First-principles data

Task: estimate the r2SCAN, on the structure from HSEsol, of the electrons alone, at long wavelengths result for LiCaBr3Cl2 [No. 62].
Answer: index of refraction computed with r²SCAN 2.042 and Δn (r2SCAN) 1.059